At the r2SCAN meta-GGA level, a Ge_Zn center (site 1 of 8) in zinc sulfide (P3m1, trigonal) (substitution level 1/24) shows an energy of substitution of 2.75 eV.
At the GGA-PBEsol level, a Ba_Sr center (9-fold site) in Sr₅Ag₂In (Fmmm, orthorhombic) (substitution level 1/20) shows an energy of substitution of 0.10 eV.
According to r2SCAN meta-GGA, Si substituting for P (site 2 of 2) in LiTiP2O7 (P21) (1 in 8) has an energy of substitution of -2.04 eV.
According to GGA-PBEsol, Al substituting for V in Ba3V2O8 (R-3m) (1 in 4) (remark: doubtful: two programs disagree under PBEsol) has an energy of substitution of 5.08 eV.
At the MACE-MPA-0+D3(BJ) (machine-learned potential) level, a Nb_In center in indium antimonide-I (substitution level 1/16) shows an energy of substitution of 2.12 eV.
At the PET-MAD-S 1.6 (machine-learned potential) level, vanadium on the Ti site in ordered Zr₀.₅Ti₀.₅PdCuAl (P4̄m2, tetragonal) (substitution level 1/4) shows an energy of substitution of 1.25 eV.
At the GGA-PBEsol level, Cr substituting for W in TaWMo3N5 (P3m1) (1 in 4) (remark: doubtful) shows an energy of substitution of -0.80 eV.
At the r2SCAN+D3(BJ) level, a Sb_Te center in VTeSe₄ (C2/m, monoclinic) (substitution level 1/6) shows an energy of substitution of -0.74 eV.
At the HSE06 hybrid DFT level, a Cd_Zn center in Cu₂ZnO₄ (I4₁/amd, tetragonal) (substitution level 1/4) (remark: not the ground state) shows an energy of substitution of 1.31 eV.
According to mBEEF, Cd substituting for In in La4RhIn (C2/c) (1 in 4) (remark: doubtful: it includes the strain energy of another functional's geometry) has an energy of substitution of 0.60 eV.
According to HSE06 hybrid DFT, a Ru_Rh center in La₆RhCo (R3̄, rhombohedral) (substitution level 1/4) has an energy of substitution of 0.84 eV.
At the GGA-PBEsol level, a P_B center in Pt₃B (P6₃22, hexagonal) (substitution level 1/6) (remark: doubtful) shows an energy of substitution of 0.16 eV.
At the rVV10 level, a Fe_Ga center (site 1 of 4) in ordered In₀.₅Ga₀.₅S₀.₁₂₅Se₀.₈₇₅ (Cm, monoclinic) (substitution level 1/8) (remark: doubtful) shows an energy of substitution of 1.79 eV.
At the HSE06 hybrid DFT level, a Cr_Si center (9-fold site) in pentatantalum trisilicide (Fmmm, orthorhombic) (substitution level 1/12) shows an energy of substitution of 4.08 eV.
According to r2SCAN meta-GGA, a Zr_La center in LaYPt₂ (Amm2, orthorhombic) (substitution level 1/6) has an energy of substitution of 0.44 eV.
According to PET-OMat-S (machine-learned potential), a Si_Zn center in CZTS (I4̄, tetragonal) (substitution level 1/4) has an energy of substitution of 1.88 eV.
At the r2SCAN+SOC level, a B_P center in BaIrP (P2₁3, cubic) (substitution level 1/8) (remark: doubtful: it includes the strain energy of another functional's geometry) shows an energy of substitution of 2.95 eV.
At the GGA-PBEsol level, a Sc_Y center (12-fold site) in Y₄CuIn (P2₁/m, monoclinic) (substitution level 1/16) shows an energy of substitution of 0.14 eV.
At the MACE-MPA-0 (machine-learned potential) level, an As_Si center (site 7 of 11) in Si₁₁C₃ (Cm, monoclinic) (substitution level 1/33) shows an energy of substitution of -0.13 eV.
At the r2SCAN meta-GGA level, a Cl_Se center (site 1 of 4) in CdZn₅S₂Se₄ (P3m1, trigonal) (substitution level 1/12) shows an energy of substitution of 1.47 eV.
At the PET-OMAD-S (machine-learned potential) level, a P_N center (next to 6 Ta) in Ta₂MoN₃ (P6̄m2, hexagonal) (substitution level 1/12) shows an energy of substitution of 3.13 eV.
At the r2SCAN meta-GGA level, a Sn_V center in B2 VRu (Pm3̄m, cubic) (substitution level 1/16) shows an energy of substitution of 0.27 eV.
According to HSE06 hybrid DFT, an As_P center (7-fold site) in Na₆WP₄ (P6₃mc, hexagonal) (substitution level 1/16) (remark: doubtful: it includes the strain energy of another functional's geometry) has an energy of substitution of 0.01 eV.
According to optB88-vdW, a Ca_Bi center (site 2 of 2) in Bi₃Se₄ (R3̄m, rhombohedral) (substitution level 1/12) (remark: doubtful: it includes the strain energy of another functional's geometry) has an energy of substitution of -3.76 eV.
According to PET-MAD-S 1.6 (machine-learned potential), a Cu_Zn center in La₂Rh₃Zn (R3̄m, rhombohedral) (substitution level 1/4) has an energy of substitution of 0.66 eV.
According to HSE06 hybrid DFT, a Mg_Zr center (6-fold site) in hexagonal zirconium monoxide (substitution level 1/18) (remark: doubtful: it includes the strain energy of another functional's geometry) has an energy of substitution of 1.79 eV.
At the MACE-MPA-0 (machine-learned potential) level, a Fe_V center (site 3 of 5) in V₁₁Ru (C2/m, monoclinic) (substitution level 1/22) shows an energy of substitution of -0.33 eV.
According to rev-vdW-DF2, a N_As center (site 1 of 2) in ordered AlP₀.₃₇₅As₀.₂₅Sb₀.₃₇₅ (Cm, monoclinic) (substitution level 1/4) (remark: doubtful: it includes the strain energy of another functional's geometry) has an energy of substitution of 0.21 eV.
At the r2SCAN meta-GGA level, a Ga_Sn center (site 2 of 2) in TiPd₁₂Sn₃ (P4/mmm, tetragonal) (substitution level 1/6) shows an energy of substitution of 0.02 eV.
At the PET-OMat-S (machine-learned potential) level, a Fe_Ni center (11-fold site) in Ni₂Sn (P6₃/mmc, hexagonal) (substitution level 1/24) shows an energy of substitution of 0.93 eV.
At the PET-OMat-S+D3(BJ) (machine-learned potential) level, a Hg_Ga center (site 1 of 5) in Ga₅AlP₃As₃ (P3m1, trigonal) (substitution level 1/15) shows an energy of substitution of 1.53 eV.
At the r2SCAN meta-GGA level, Fe substituting for Co in CoAuSn2 (P-3m1) (1 in 9) shows an energy of substitution of 0.29 eV.